Formula & Theory & Energy change from the start [eV] \\
\hline
Si: silicon with 1 Sb added and 3 Si removed, in charge state +1, structure 471916 & PBEsol & 0.12 \\